First-principles data

According to DD-RSH-CAM, dysprosium-site niobium in dysprosium oxide (Dy2O3) (Ia-3) (on the 8a site with 6 O neighbours at a mean 2.28 Å) has a luminescence band width at 300 K for capture of a hole by the defect with charge +1 of 0.73 eV.
At the DD-RSH-CAM level, Pb on Al's site in alpha-AlF3 (R-3c) (remark: this method missed its lab check on levels) shows a luminescence band width at 300 K for capture of a hole by the defect with charge 0 of 1.02 eV.
At the DD-RSH-CAM level, a ruthenium interstitial defect in zircon-type ZrSiO4 (remark: a lower state may be missing; this method missed its lab check on levels) shows a luminescence band width at 300 K for capture of a hole by the defect with charge +1 of 0.87 eV.
According to DD-RSH-CAM, interstitial Co in Al2SbAs (P-4m2) (an ordered alloy) (remark: a lower state may be missing; a charge may not be stable; this method missed its lab check on levels) has a photoluminescence linewidth at 300 K for recombination of a conduction-band electron with the defect in charge state +2 of 0.23 eV.
According to DD-RSH-CAM, Bi on Se's site in Zn4SeS3 (P-43m) (an ordered alloy) (remark: this method missed its lab check on levels) has a luminescence band width at 300 K for capture of a hole by the defect with charge -1 of 0.39 eV.
According to HSE, scandium-site gold in cubic scandium oxide (Ia-3) (on the 24d site with 6 O neighbours at a mean 2.12 Å) (remark: a charge may not be stable) has a luminescence band width at 300 K for capture of a hole by the defect with charge -1 of 0.74 eV.
At the HSE level, a manganese interstitial defect in hafnium oxide (HfO2) (Pca21) (remark: a lower state may be missing; this method missed its lab check on levels) shows a photoluminescence linewidth at 300 K for recombination of a conduction-band electron with the defect in charge state +3 of 0.86 eV.
According to HSE, nitrogen-site bromine in c-boron nitride has a luminescence band width at 300 K for capture of a hole by the defect with charge +1 of 0.81 eV.
According to DD-RSH-CAM, a palladium interstitial defect in ordered In0.25Al0.75P (P-43m) (an ordered alloy) (remark: a lower state may be missing; this method missed its lab check on levels) has a photoluminescence linewidth at 300 K for recombination of a conduction-band electron with the defect in charge state +1 of 0.29 eV.
At the DD-RSH-CAM level, Be on Si's site in Si2CN4 (Aea2) shows a photoluminescence linewidth at 300 K for recombination of a conduction-band electron with the defect in charge state -1 of 0.73 eV.
According to DD-RSH-CAM, aluminum-site silver in rhombohedral perovskite lanthanum aluminate has a photoluminescence linewidth at 300 K for recombination of a conduction-band electron with the defect in charge state 0 of 0.76 eV.
At the DD-RSH-CAM level, Ir on Ti's site in Pb2ZrTiO6 (R3m) shows a photoluminescence linewidth at 300 K for recombination of a conduction-band electron with the defect in charge state 0 of 0.63 eV.
According to DD-RSH-CAM, Pt on Ga's site in Ga3AlP4 (P-43m) (an ordered alloy) has a photoluminescence linewidth at 300 K for recombination of a conduction-band electron with the defect in charge state 0 of 0.26 eV.
According to HSE, a platinum interstitial defect in zinc telluride (ZnTe) (remark: a lower state may be missing; this method missed its lab check on levels) has a photoluminescence linewidth at 300 K for recombination of a conduction-band electron with the defect in charge state +1 of 0.22 eV.
According to DD-RSH-CAM, a manganese interstitial defect in alpha-gallium oxide (remark: a lower state may be missing; this method missed its lab check on levels) has a luminescence band width at 300 K for capture of a hole by the defect with charge +2 of 0.85 eV.